Simulation summary

We ran the study of a defect (r2SCAN, against HSE06's band edges) on N substituting for O in ilmenite-type CuVO3 [R-3, No. 148] and found that its defect formation energy E_f (E_F at midgap, most favorable chemical potentials) is 2.59 eV.
We ran the study of a defect (r2SCAN, against HSE06's band edges) on Fe substituting for Ge in Ag2CdGeS4 [Pna2_1, No. 33] and found that its defect formation energy E_f (E_F at midgap, most favorable chemical potentials) is 0.71 eV.